First-principles data

Compound & System & Theory & Remark & Result \\
\hline
B migration along the Σ5 (210)[001] symmetric tilt grain boundary in fcc Ir & - & DFT-r2SCAN & this method missed its lab check & activation energy including any defect formation (along [001]) 1.54 eV; activation energy including any defect formation (along [1-20]) 2.02 eV; activation energy in the easiest direction minus the bulk's -0.86 eV; activation energy in the easiest direction minus the bulk's, plus the segregation energy -2.71 eV \\
grain-boundary diffusion of Y along the (10-12)[1-210] symmetric tilt boundary of hcp Ru & - & DFT-PBEsol & the same calculation in r2SCAN missed its lab check & activation energy including any defect formation (along [1-210]) 3.71 eV; activation energy including any defect formation (along [10-1-1]) 5.12 eV; activation energy in the easiest direction minus the bulk's -0.89 eV; activation energy in the easiest direction minus the bulk's, plus the segregation energy -2.41 eV \\
Mg diffusion along the coincidence interface of Mo(001) with TiN(001) & matched at 8:9 surface cells, rotated by 45°, TiN strained by -0.7% and -0.7% & DFT-r2SCAN & this method missed its lab check; an idealized interface & activation energy including any defect formation (along [010]) 2.25 eV; activation energy including any defect formation (along [-100]) 2.25 eV; activation energy in the easiest direction minus the bulk's -2.06 eV; activation energy in the easiest direction minus the bulk's, plus the segregation energy -2.84 eV \\
C diffusing along a symmetric Σ5 (310)[001] tilt boundary in BCC tungsten & - & RPBE & the same calculation in r2SCAN missed its lab check & activation energy including any defect formation (along [001]) 1.79 eV; activation energy including any defect formation (along [1-30]) 1.83 eV; activation energy in the easiest direction minus the bulk's 0.31 eV; activation energy in the easiest direction minus the bulk's, plus the segregation energy -2.28 eV \\
S diffusion along the coincidence interface of Cu(111) with N-terminated TiN(111) & matched at 4:3 surface cells, rotated by 30°, TiN strained by -2.4% and -2.4% & DFT-PBEsol & the same calculation in r2SCAN missed its lab check; an idealized interface & activation energy including any defect formation (along [-101]) 0.95 eV; activation energy including any defect formation (along [1-21]) 0.95 eV; activation energy in the easiest direction minus the bulk's -0.66 eV; activation energy in the easiest direction minus the bulk's, plus the segregation energy -0.68 eV \\
Re diffusing along a symmetric Σ5 (310)[001] tilt boundary in BCC molybdenum & - & DFT-r2SCAN & this method missed its lab check & activation energy including any defect formation (along [001]) 2.75 eV; activation energy including any defect formation (along [1-30]) 2.84 eV; activation energy in the easiest direction minus the bulk's -1.83 eV; activation energy in the easiest direction minus the bulk's, plus the segregation energy -1.99 eV \\
ruthenium diffusion along the Σ11 (113)[1-10] symmetric tilt grain boundary in face-centered cubic copper & - & DFT-PBEsol & the same calculation in r2SCAN missed its lab check & activation energy including any defect formation (along [1-10]) 1.76 eV; activation energy including any defect formation (along [33-2]) 2.22 eV; activation energy in the easiest direction minus the bulk's -0.80 eV; activation energy in the easiest direction minus the bulk's, plus the segregation energy -0.80 eV \\
O diffusion along the coincidence interface of Ru(0001) with β-Si3N4(0001) & coincidence-site match of 25:3 surface cells, θ = 30°, Si3N4 strain 2.6%, 2.6% & DFT-PBEsol & the same calculation in r2SCAN missed its lab check; an idealized interface & activation energy including any defect formation (along [2-1-10]) 1.62 eV; activation energy including any defect formation (along [01-10]) 1.62 eV; activation energy in the easiest direction minus the bulk's 0.58 eV; activation energy in the easiest direction minus the bulk's, plus the segregation energy -2.58 eV \\
in-plane Th diffusion along the coincidence interface between Ir(111) and Si-terminated 3C-SiC(111) & coincidence-site match of 4:3 surface cells, θ = 30°, SiC strain 1.9%, 1.9% & DFT-PBEsol & the same calculation in r2SCAN missed its lab check; an idealized interface & activation energy including any defect formation (along [-101]) 4.25 eV; activation energy including any defect formation (along [1-21]) 4.25 eV; activation energy in the easiest direction minus the bulk's 0.87 eV; activation energy in the easiest direction minus the bulk's, plus the segregation energy -0.92 eV \\
O diffusion along the (10-11)[1-210] symmetric tilt grain boundary in hcp Ti & - & DFT-r2SCAN & this method missed its lab check & activation energy including any defect formation (along [1-210]) 1.99 eV; activation energy including any defect formation (along [10-1-2]) 2.11 eV; activation energy in the easiest direction minus the bulk's -0.26 eV; activation energy in the easiest direction minus the bulk's, plus the segregation energy -0.31 eV \\
tin diffusing along a symmetric Σ3 (112)[1-10] tilt boundary in FCC rhodium & - & DFT-PBEsol & the same calculation in r2SCAN missed its lab check & activation energy including any defect formation (along [1-10]) 2.57 eV; activation energy including any defect formation (along [11-1]) 2.84 eV; activation energy in the easiest direction minus the bulk's -1.18 eV; activation energy in the easiest direction minus the bulk's, plus the segregation energy -1.55 eV \\
Mo diffusion along the coincidence interface of Ru(0001) with Ta-terminated WC-type TaN(0001) & matched at 16:13 surface cells, rotated by 13.9°, TaN strained by 2.2% and 2.2% & DFT-PBEsol & the same calculation in r2SCAN missed its lab check; an idealized interface; metastable, as the host can rebuild around the defect & activation energy including any defect formation (along [2-1-10]) 4.41 eV; activation energy including any defect formation (along [01-10]) 4.41 eV; activation energy in the easiest direction minus the bulk's -1.14 eV; activation energy in the easiest direction minus the bulk's, plus the segregation energy -1.26 eV \\
Zn diffusion along the coincidence interface of Rh(111) with N-terminated TiN(111) & matched at 16:13 surface cells, rotated by 13.9°, TiN strained by -0.4% and -0.4% & DFT-PBEsol & the same calculation in r2SCAN missed its lab check; an idealized interface & activation energy including any defect formation (along [-101]) 2.66 eV; activation energy including any defect formation (along [1-21]) 2.66 eV; activation energy in the easiest direction minus the bulk's -1.16 eV; activation energy in the easiest direction minus the bulk's, plus the segregation energy -1.53 eV \\
C diffusion along the coincidence interface of Mo(110) with two sheets of graphene & surface cell ratio 16:22, relative rotation 6.2°, residual graphene strain -0.1% / -2.6% & rev-vdW-DF2 & the same calculation in r2SCAN missed its lab check; an idealized interface; some host atoms leave their sites in the lowest form & activation energy including any defect formation (along [-111]) 1.84 eV; activation energy including any defect formation (along [1-12]) 1.84 eV; activation energy in the easiest direction minus the bulk's 0.58 eV; activation energy in the easiest direction minus the bulk's, plus the segregation energy -1.18 eV \\
O diffusion in bulk bcc Nb & - & RPBE & the same calculation in r2SCAN missed its lab check & activation energy including any defect formation 0.93 eV \\
Cl lattice diffusion in face-centred cubic Au & - & DFT-r2SCAN & this method missed its lab check & activation energy including any defect formation 0.74 eV \\
indium diffusion along the CSL heterointerface of Ru(0001) and Ti-terminated TiN(111) & coincidence-site match of 16:13 surface cells, θ = 13.9°, TiN strain 0.3%, 0.3% & DFT-r2SCAN & this method missed its lab check; an idealized interface & activation energy including any defect formation (along [2-1-10]) 3.80 eV; activation energy including any defect formation (along [01-10]) 3.80 eV; activation energy in the easiest direction minus the bulk's -0.97 eV; activation energy in the easiest direction minus the bulk's, plus the segregation energy -1.69 eV \\
Co diffusion along the coherent interface of Cu(111) with two sheets of h-BN & coincidence-site match of 1:1 surface cells, θ = 0°, BN strain 0.7%, 0.7% & RPBE+D4 & the same calculation in r2SCAN missed its lab check; an idealized interface; its electronic state is unsure; its dispersion energy is unsure & activation energy including any defect formation (along [-101]) 1.68 eV; activation energy including any defect formation (along [1-21]) 1.68 eV; activation energy in the easiest direction minus the bulk's -1.05 eV; activation energy in the easiest direction minus the bulk's, plus the segregation energy -1.06 eV \\
F diffusion along the coincidence interface of Cu(111) with bcc Ta(110) & 14:10 surface unit cells, twist angle 10.2°, in-plane strain in Ta of 3.1% and -2.7% & DFT-PBEsol & the same calculation in r2SCAN missed its lab check; an idealized interface & activation energy including any defect formation (along [-101]) 1.39 eV; activation energy including any defect formation (along [1-21]) 1.39 eV; activation energy in the easiest direction minus the bulk's 0.18 eV; activation energy in the easiest direction minus the bulk's, plus the segregation energy -1.50 eV \\
Ir self-diffusion along the coincidence interface of Ir(111) with Ti-terminated TiN(111) & coincidence-site match of 16:13 surface cells, θ = 13.9°, TiN strain 0.8%, 0.8% & RPBE & the same calculation in r2SCAN missed its lab check; an idealized interface; metastable, as the host can rebuild around the defect & activation energy including any defect formation (along [-101]) 3.30 eV; activation energy including any defect formation (along [1-21]) 3.30 eV; activation energy in the easiest direction minus the bulk's -0.77 eV \\
N diffusion along the coincidence interface of Ir(111) with N-terminated wurtzite AlN(000-1) & coincidence-site match of 4:3 surface cells, θ = 30°, AlN strain 1%, 1% & RPBE & the same calculation in r2SCAN missed its lab check; an idealized interface & activation energy including any defect formation (along [-101]) 0.84 eV; activation energy including any defect formation (along [1-21]) 0.84 eV; activation energy in the easiest direction minus the bulk's -1.17 eV; activation energy in the easiest direction minus the bulk's, plus the segregation energy -2.79 eV \\
Mg GB diffusion in fcc Al (along the Σ7 (321)[-111] symmetric tilt GB) & - & DFT-PBEsol & the same calculation in r2SCAN missed its lab check & activation energy including any defect formation (along [-111]) 1.17 eV; activation energy including any defect formation (along [1-45]) 1.17 eV \\
C diffusion along the coincidence interface of Cu(111) with Si-terminated 3C-SiC(111) & matched at 13:9 surface cells, rotated by 13.9°, SiC strained by -1.4% and -1.4% & DFT-PBEsol & the same calculation in r2SCAN missed its lab check; an idealized interface & activation energy including any defect formation (along [-101]) 0.77 eV; activation energy including any defect formation (along [1-21]) 0.77 eV; activation energy in the easiest direction minus the bulk's -0.43 eV; activation energy in the easiest direction minus the bulk's, plus the segregation energy -0.71 eV \\
interphase-boundary diffusion of Nb along coincidence-matched Cu(111)/β-Si3N4(0001) & coincidence-site match of 9:1 surface cells, θ = 0°, Si3N4 strain -0.3%, -0.3% & DFT-r2SCAN & this method missed its lab check; an idealized interface & activation energy including any defect formation (along [-101]) 1.57 eV; activation energy including any defect formation (along [1-21]) 1.57 eV \\